Calculated properties

isolated Pt adatom on Pt(111) with 0.25 ML Cl | PBEsol (remark: the clean slab's structure differs between functionals; the added element's arrangement is assumed) | shortest interatomic distance to Cl at the top of the lowest hopping barrier: 2.25 Å | height h at the TS of the most favorable hop, above the top atom of the clean surface: 0.43 Å | Bader charge at the saddle point of the lowest-barrier hop: 0.26 e | adatom local spin magnetic moment, magnitude, by Hirshfeld analysis at the saddle of the minimum-barrier hop: 0.00 μ_B